formula; space group; case; functional; remark; result; expt.
RbCs5I6; P-3m1; -; HSE06@PBE; -; computed smallest direct gap 4.903 eV; -
SnCuO2; P4mm; -; PBE+D3(BJ); -; volume 15.1 Å³/atom; -
Al3Y; Fm-3m; -; SevenNet-0 (machine-learned potential); -; volume 19.1 Å³/atom; -
AlB3N2P2; -; sheet, +3% biaxial strain in its plane; SCAN; -; computed band gap 2.35 eV; -
CuCdO2; Pmc21; -; DFT-PBE; -; net magnetic moment 0.25 μB/atom; -
Sn4S2SeTe; Pm; -; GLLB-SC; -; computed smallest direct gap 1.111 eV; -
MoNbTaP3; P3m1; -; PET-MAD-S 1.6 (machine-learned potential); -; "shear modulus (Hill average) 116.1 GPa; Young's modulus (Hill average) 285.4 GPa; elastic constant C11 279.6 GPa; elastic constant C12 92.06 GPa; elastic constant C13 122.4 GPa; elastic constant C33 370.6 GPa"; -
VCo3Li2O8; R-3m; -; PBE+U; -; formation energy -1.83 eV/atom; -
ordered InP0.8As0.2; Imm2; +3% [010] uniaxial strain; PBE0; -; computed band gap 1.37 eV; -
AlAs; -; keeping the AlP lattice; DFT-HSE06; -; computed smallest direct gap 4.030 eV; unstrained AlAs (cubic, F-43m): smallest direct gap 2.95 eV
W2InCuO8; C2/c; -; DFT-PBEsol; -; "shortest distance from O to its first shell of neighbours 1.817 Å; longest distance from O to its first shell of neighbours 2.232 Å"; -
In2B2P3As; Pmm2; +0.75% biaxial strain in the (100) plane; DFT-PBEsol; -; "density of states within about 0.2 eV of the Fermi level 0.120 states/eV per atom; energy relative to the unstrained cell 1.117 meV/atom; mean in-plane stress, positive in tension 1.237 GPa"; -
Ga4SnSe7; Pc; +1% [001] uniaxial strain; HSE06@PBE; -; computed band gap 2.46 eV; unstrained Ga4SnSe7 (monoclinic, Pc): band gap 2.55 eV (single crystal)
Al2NP; R3m; (0001)-plane biaxial strain: +2%, cell clamped out of plane; PBE+D3(BJ); -; "mean distance to the nearest neighbour 2.043 Å; shortest distance from Al to its first shell of neighbours 1.907 Å; longest distance from Al to its first shell of neighbours 2.093 Å"; -
InGa3N4; Cm; -; GLLB-SC; -; mean electron effective mass 0.13 m_e; -
ordered Cd0.5Hg0.5S; R3m; -; DFT-PBE; -; "lattice constant a 4.223 Å; lattice constant c 20.63 Å; density 5.896 g/cm³; mean distance to the nearest neighbour 2.579 Å"; -
ordered InGa0.5Al0.5O3; P-6m2; +2% (11-20) biaxial strain; HSE06@PBE; -; computed band gap 3.25 eV; -
ScLaO3; P3m1; -; DFT-PBEsol; without LO-TO splitting; highest zone-center phonon frequency 577 cm-1; -
PtHfS2Se2; -; atomically thin sheet; DFT-PBEsol; -; computed smallest direct gap 0.790 eV; -
2H-SiC; -; -2% [1-100] uniaxial strain; GFN1-xTB (tight binding); -; "energy relative to the unstrained cell 5.065 meV/atom; uniaxial stress, positive in tension -7.165 GPa"; -
ReW7; P-4m2; -; GFN1-xTB (tight binding); without LO-TO splitting; highest zone-center phonon frequency 367 cm-1; -
ordered Sn0.5Ge0.5N; I-42d; -; DFT-r2SCAN; -; volume 14.5 Å³/atom; -
Li2SiO3; Cmc21; -; DFT-PBEsol; -; computed smallest direct gap 5.464 eV; -
ordered ScAl0.5Ga0.5O3; Cm; +2.4% (010) biaxial strain; DFT-PBE; -; volume 11.7 Å³/atom; -